rev-vdW-DF2 gives the reaction AlBr2Cl* → AlBrCl* + Br* on Al/Sc-terminated Al3Sc(111) a breaking Al-Br bond distance at the TS of 2.84 Å, a ν‡ (magnitude of the imaginary frequency, fixed slab) of 47 cm⁻¹, a net Bader charge on the adsorbate in the activated complex of -0.98 e and a ΔE_ZPE‡ for the forward reaction of -0.01 eV.
rev-vdW-DF2 predicts that AlH3Br* → AlH3* + Br* on the Al-terminated Al3Ti(110) surface has a breaking Al-Br bond distance at the TS of 2.77 Å, a ν‡ (magnitude of the imaginary frequency, fixed slab) of 171 cm⁻¹, a net Bader charge on the adsorbate in the activated complex of -1.66 e and a ΔE_ZPE‡ for the forward reaction of -0.02 eV.